Simulation summary

rev-vdW-DF2 run on CH(ads) on I-precovered Rh(111) with an I areal density of 6.0 × 10^14 cm⁻², surface cell area 1.01 nm² finished: net Bader charge on the adsorbate = -0.26 e, work function change on adsorption = -0.02 eV, highest harmonic wavenumber of the adsorbate = 2960 cm-1
r2SCAN+rVV10 run on hydrogenated amorphous silicon carbonitride (a-SiCN:H, 21 at.% H, Si46N32C26H28 cell), reaction Si-N + NH3 → Si-NH2 + H-N of one molecule with one Si-N bond, at one 1.79 Å bond picked for a low transition state and for a low product, with the attacked Si bonded to 1 H and 3 N, and the leaving N to 3 Si at angles of 89° and 120° to the bond (remark: the glass is a bond-switching model; this glass's gap and easiest reactions may be those of defects; the molecule falls apart with next to no barrier) finished: theoretical gap of the cell at Γ (in the product) = 1.89 eV
r2SCAN ΔSCF run on alpha-quartz silicon(IV) oxide (No. 154), vacancy–Zr defect pair (V_O–Zr_Si), charge +2, atom: O with 1 Si at 1.62 Å and 1 Zr at 1.94 Å, 1.9 Å from the defect (remark: such values missed their lab check; an unsure alignment) finished: core-level O 1s binding-energy shift (relative to the perfect crystal) = 0.36 eV, initial-state part of the O 1s shift (relative to the perfect crystal) = 1.11 eV
PBE0-D3(BJ) run on gaseous AlH2(OMe) finished: Al-H distance (centre to ligand) = 1.584 Å, Al-O distance (centre to ligand) = 1.687 Å, intrinsic atomic orbital charge on the central Al = 0.98 e, Bader charge on the central Al = 2.31 e
RPBE on rescaled r2SCAN geometries run on cubic elemental tantalum (No. 229), free-standing [110] nanowire (d = 1.33 nm), 36-atom repeat unit (remark: functionals differ widely on its moments) finished: density of states at the Fermi level = 1.38 states/(eV atom)
r2SCAN+rVV10 run on β-Si3N4(0001) with 6.0 NH2 and 6.0 NH per nm², surface N atom (bonded to 2 H, and to N of the adsorbate; accepting an H bond from N; 0.7 Å above the adsorbate-free surface's top heavy atom) beside reacted NH (turned into H3N2 (with NH2 from the slab, on Si)), coverage 0.67 per nm² (remark: other products may be lower) finished: shortest bond length N-H = 1.01 Å, longest bond length N-H = 1.02 Å, bond length N-N (to the adsorbate) = 1.43 Å, hydrogen-bond length from H to its acceptor (accepted from N) = 1.98 Å
PBEsol ΔSCF on r2SCAN+rVV10 geometries run on bare a-InGaZnO4, F atom (bonded to Zn and In of the surface) of reacted HF (split into F (on In and Zn) and H (on O)), adsorbed at a surface density of 0.86 × 10¹⁴ per cm² (remark: not checked against measurements; one small patch, and a learned potential made the glass; other products may be lower) finished: core-level F 1s binding-energy shift (relative to F bonded to H in gaseous HF) = -3.70 eV
detailed balance with unit sticking on rev-vdW-DF2 run on SiF3CH3 adsorbed on Si-terminated NiSi2(111) (remark: this method missed its lab check on binding energies) finished: log10 of the desorption rate constant in s⁻¹ (200 °C) = 13.1, log10 of the desorption rate constant in s⁻¹ (300 °C) = 13.4, log10 of the desorption rate constant in s⁻¹ (400 °C) = 13.6